Simulation summary

Compound & Symmetry & System & Theory & Remark & Result \\
\hline
SrAu2Al2 & P4/nmm & r2SCAN structure & r2SCAN with spin–orbit coupling + Boltzmann transport with a constant mean free path & not checked against measurements & transverse orbital magnetoresistance Δρ/ρ at Bλ = 100 T nm (averaged over three axes) 2.3 %; transverse orbital magnetoresistance Δρ/ρ at Bλ = 1000 T nm (averaged over three axes) 82 %; longitudinal orbital MR (three-axis average, field × mean free path = 100 T nm) 1.0 %; longitudinal orbital MR (three-axis average, field × mean free path = 1000 T nm) 17 % \\
gas-phase reaction MoCl(OiPr)4 → MoCl(OiPr)3 + OiPr & - & - & a collision-limit estimate on ωB97M-V//PBE0-D3(BJ) & not checked against measurements & maximum possible log10 k∞ at 200 °C, k∞ in s⁻¹ -9.5; maximum possible log10 k∞ at 300 °C, k∞ in s⁻¹ -4.3; maximum possible log10 k∞ at 400 °C, k∞ in s⁻¹ -0.7 \\
anatase TiO2 with 1 Zr for Ti in 8 formula units & - & (001) film at +2% biaxial strain, space group P2, the ideal anatase cell's axes a ≤ b, single domain at 0 K and fixed strain & LDA & the same calculation in r2SCAN+rVV10 missed its lab check; the cell is polar, so this may be a frozen ferroelectric's response & secant permittivity along the film normal between ±1 MV/cm 30.0; field-induced polarization perpendicular to the film at 1 MV/cm 2.57 μC cm⁻²; energy-storage density W at 1 MV/cm normal to the film 1.29 J/cm³ \\
intermediate complex in the gas-phase oxidative addition reaction of Pt(CH3)2 with Si2H6 yielding Pt(SiH3)2(CH3)2 & - & S = 0, new bonds formed and old bonds not yet broken & PW6B95-D3(BJ)//ωB97X-D3(BJ) & not checked against measurements & relative enthalpy at 298 K (vs. separated reactants) -136.8 kJ mol⁻¹ \\
Cl + Rh system (two neutral atoms in free space) & - & lowest-lying state found, measured from the free-atom dissociation limit & scalar-relativistic LDA & not checked against measurements & interaction potential at an internuclear distance of 2 Å -4.390 eV \\
reaction Rh(acac)3* → Rh(CH3C(O)CHC(CH2)O)(acac)2* + H* on Rh(111) precovered with 3.8 CO per nm² & - & 1.57 nm² cell, acac: acetylacetonate & harmonic transition-state theory on optB88-vdW//rev-vdW-DF2 & the same calculation in rev-vdW-DF2 missed its lab check on clean surfaces' barriers; the barrier may be too high, as the path starts above the reactants' lowest state; may be too fast, as any rise to the separated fragments isn't counted & log10 of the rate constant of the forward reaction in s⁻¹ at 200 °C 9.4; log10 of the rate constant of the forward reaction in s⁻¹ at 300 °C 10.1; log10 of the rate constant of the forward reaction in s⁻¹ at 400 °C 10.7 \\
4H-silicon carbide & - & calcium incorporated on the silicon sublattice, at a cubic (k) Si lattice site, total spin moment 2 μB in the 0 charge state and 1 μB in the -1 charge state & HISS & the spin is unsure; such values missed their lab check & vertical luminescence energy for conduction-band electron capture, initial defect charge 0 1.79 eV; vertical optical transition energy for electron ionization at q = -1 2.80 eV; photon energy of vertical emission on hole capture at charge -1, if radiative 0.89 eV; vertical hole photoionization energy of the defect in charge state 0 1.89 eV \\
pristine Cu(111) & - & reaction C2F3O2* → CF3* + CO2 at a full inhibitor layer of CF3COOH (bound by CF3COOH → C2O2F3* + ½ H2; 6.1 per nm²), in-plane cell area 1.48 nm² & transition-state theory on r2SCAN+rVV10 & this method missed its lab check on layers' densities and losses; faster ways of decomposing weren't searched; other bonds change too; with estimated vibrations & log10 of the site-normalised net rate (s⁻¹) at 150 °C, parallel reactions not considered -18.1; log10 of the site-normalised net rate (s⁻¹) at 250 °C, parallel reactions not considered -12.1; log10 of the site-normalised net rate (s⁻¹) at 350 °C, parallel reactions not considered -8.0; log10 of the site-normalised net rate (s⁻¹) at 450 °C, parallel reactions not considered -5.1 \\
CH2NCH on Al/Ir-terminated IrAl(110) & - & - & r2SCAN+rVV10//rev-vdW-DF2 & the same calculation in rev-vdW-DF2 missed its lab check & formation energy (gas-phase references: CH4, NH3, H2) 3.06 eV \\
gaseous AlF2⁺ & - & singlet, cation of: aluminium difluoride & ωB97X-D3(BJ) & - & harmonic normal-mode frequency no. 1 of 4 counted from the lowest 188 1/cm; harmonic normal-mode frequency no. 2 of 4 counted from the lowest 192 1/cm; harmonic normal-mode frequency no. 3 of 4 counted from the lowest 763 1/cm; harmonic normal-mode frequency no. 4 of 4 counted from the lowest 1168 1/cm \\
the gas-phase dissociative electron attachment e⁻ + ZrCl3(OMe) → ZrCl2(OMe)⁻ + Cl & - & - & CCSD(T)//ωB97X-D3(BJ) & not checked against measurements & 0 K thermochemical threshold energy 3.97 eV \\
gaseous ReOBr⁻ & - & doublet, anion of: bromooxorhenium & ωB97X-D3(BJ) & - & Re–O distance 1.691 Å; Re–Br distance 2.484 Å; θ_Br-Re-O 171 degrees \\